Formula & Functional & DFT bandgap difference (rutile-type minus original structure) [eV] & Relative change in volume on going to the rutile phase [%] \\
\hline
fluorite-type niobium dihydride & the relaxation of a second structure type (r2SCAN) & 0.00 & 15.0 \\